Calculated properties

Q: What does DFT-LDA give for wurtzite AlN co-doped with Be (8.33% of cation sites) and Hf (8.33% of cation sites) (fully relaxed, one Al40Be4Hf4N48 SQS, uniform switching through the layered hexagonal (P6_3/mmc) structure) (remark: not checked against measurements)?
A: The switching barrier is 141.1 meV per formula unit, the energy of the reversed state relative to the start, with the dopants left in place is -5.7 meV per formula unit and the spontaneous polarization (half the charge switched along c) is 127.6 μC/cm².

Task: estimate the DFT (r2SCAN) result for ZnO (P6_3mc) (wurtzite, [2-1-10] tension under constant 2 GPa hydrostatic tensile stress, other stress components relaxed, stress and strain relative to the hydrostatic state).
Answer: strain enthalpy (at 1% tensile strain) 0.5 meV/atom, strain enthalpy (at 2.5% tensile strain) 2.9 meV/atom, strain enthalpy (at 5% tensile strain) 11.1 meV/atom, strain enthalpy (at 7.5% tensile strain) 24.3 meV/atom, strain enthalpy (at 10% tensile strain) 41.9 meV/atom and strain enthalpy (at 12.5% tensile strain) 63.3 meV/atom